DFT results

We ran ωB97M-V/SMD//B3LYP-D4 on the Sc$_{2}$O$_{3}$ model cluster Sc(OH)F(H$_{2}$O)-OSc(OH)$_{2}$(H$_{2}$O) at the second transition state of its scandium–oxygen bond scission by HCl in aqueous medium (3 further explicit waters, etchant at 1 mol/L, its parts already together, a path on which the metal first binds the new group; at this point: Sc-O breaks) and found that its Sc-O Wiberg bond order (bond to the leaving group) is 0.06, its intrinsic atomic orbital charge on the central Sc is 1.33 e and its intrinsic atomic orbital charge on the leaving O is -0.84 e.
We ran ωB97M-V//ωB97X-D3(BJ) on the gas-phase reaction of Rh(hfac)(CO)$_{2}$ with H$_{2}$O to give RhH(hfac)(OH)(CO)$_{2}$ (hfac: hexafluoroacetylacetonate) (remark: this method missed its lab check on activation energies) and found that its activation enthalpy at 298 K (from separated reactants, singlet path) is 179.3 kJ/mol.
When a 3-atom Sb cluster on bare rutile TiO2(110) (lowest form found, unreacted with the surface) is calculated with r2SCAN+rVV10 (remark: this method missed its lab check; depends on the slab's thickness), the binding energy per atom against isolated adatoms (positive if bound) is 1.09 eV, the energy to detach one atom as an isolated adatom is 1.93 eV and the binding energy per atom against free atoms (positive if bound) is 2.39 eV.
When α-PbO$_{2}$-type TiO$_{2}$ with 1 Gd and 1 Ta both substituting for Ti per 16 formula units (lowest-energy config. found, stress σ = 0) is calculated with LDA (remark: the same calculation in r2SCAN+rVV10 missed its lab check; the rutile cell can't hold a distortion that may lower it; the α-PbO2-type cell is partly reconstructed; these methods wrongly put other TiO2 phases below rutile; the α-PbO2-type cell's phonons weren't tested), the energy relative to the rutile phase is -61.1 meV per formula unit.
When an N atom (bonded to 1 N at 1.52 Å and 3 Ga at 2.02 to 2.10 Å; 1.6 Å from the defect's centre; 6.4 Å into the GaN from the interface at the N face (000-1) of GaN) at a Ga vacancy (charge +3; 6.1 Å into the GaN from the interface at the Ga face (0001) of GaN) in a stack of GaN(0001)–Al$_{2}$O$_{3}$ interface structure is calculated with HSE06 ΔSCF (remark: atoms' shifts narrowly missed their lab check; one small model of the interface; the glass has partly ordered; atoms move off their sites), the core-level N 1s binding-energy shift (relative to the mean line inside the GaN without the defect) is 2.14 eV.
When ordered Mn-for-W substitution (1 per 16 W sites) in W (space group Im$\bar{3}$m) (neutral W$_{15}$Mn supercell, space group Pm-3m) is calculated with PBEsol (remark: may be of another magnetic state), the mean lattice constant a (of the host's cell) is 3.137 Å.
When a palladium substitutional on titanium in Si1 Ti1 (space group Pnma) is calculated with RPBE on r2SCAN geometries (remark: not checked against measurements), the solution energy (against bulk Pd and bulk Ti) is 1.73 eV.
We ran r2SCAN+rVV10 on initially bare TaN(100) in its cubic phase, after O-for-N substitution of 2.6 N per nm² at 2 O per N (0.77 nm² surface cell) (remark: a rebuilt layer, which a real surface needn't reach; r2SCAN+rVV10's magnetism here may be an artefact; the starting surface has a lower form) and found that its number of broken back bonds in the cell is 17.
When a manganese substitutional on zirconium in monoclinic ZrO$_{2}$ (charge 0, spin 3/2, about C1 symmetry, nucleus: O with 1 Mn at 1.93 Å and 2 Zr at 2.18 to 2.21 Å, 1.93 Å from the atom with the most spin) is calculated with HSE06, the net p spin on the atom (in its PAW sphere) is -0.030 electrons.
When the band of the symmetric Mo-O stretch of OH bonded to three Mo (one mode per cell) at the reacting site before the step OH* → O* + H* (earlier: OH is adsorbed alone) on clean Mo(110) (cell area 1.1 nm²) is calculated with rev-vdW-DF2 (remark: such values missed their lab check in r2SCAN+rVV10), the harmonic wavenumber is 444 cm-1.
When an O atom (of a hydroxyl; neighbours Ga at 1.94 Å (which has 4 O), In at 2.29 Å (5 O), In at 2.35 Å (6 O); H at 0.978 Å; 0.98 Å from the defect) at interstitial H (charge +1; as a hydroxyl; nearest metals Ga at 2.4 Å, In at 2.6 Å, In at 2.7 Å, In at 3.4 Å and In at 3.6 Å) in non-crystalline In-Ga oxide of metal composition In:Ga = 3:1 (broadening = 1 eV, energy calibrated to expt. ZnO peak) is calculated with r2SCAN with a full core hole (remark: not checked against measurements; a learned potential made the glass), the peak cross-section of the O K-edge absorption (1st of 3 peaks) is 1.89 Mb, the peak cross-section of the O K-edge absorption (2nd of 3 peaks) is 0.86 Mb and the peak cross-section of the O K-edge absorption (3rd of 3 peaks) is 0.44 Mb.
When an N atom (in C6H20N4Ta; bonded to 2 H and Ta; accepting an H bond from O) of the adsorbed product of the step O-Ta(NMe2)4* + NH3 → O-Ta(NH2)(NMe2)3* + HNMe2 (earlier: Ta(NMe2)5 binds at O-H and loses NMe2 as HNMe2) on α-cristobalite SiO$_{2}$(101) surface with 4.9 single silanol groups per nm² (areal coverage of 0.61 per square nanometer) is calculated with PBEsol ΔSCF on r2SCAN+rVV10 geometries (remark: not checked against measurements; the product may have lower forms), the core-level N 1s binding-energy shift (relative to N bonded to 3 H in gaseous NH3) is -2.00 eV.